Simulation summary

At the r²SCAN ΔSCF on r²SCAN+rVV10 geometries level, a surface Zr atom (bonded to 6 O, and to O of the adsorbate; 1.3 Å below the adsorbate-free surface's top heavy atom; one of 3 alike) beside intact adsorbed Si(OEt)4 on pristine (-111) facet of m-ZrO2 (coverage = 0.75/nm2) (remark: its lab check passed, but had no case like this; its calibration, in a metal, may not carry over; less sure for a transition metal in a compound) shows an E_B(Zr 3d5/2) (adsorbate-free surface E_vac = 0, calibrated to one experimental line) of 186.90 eV.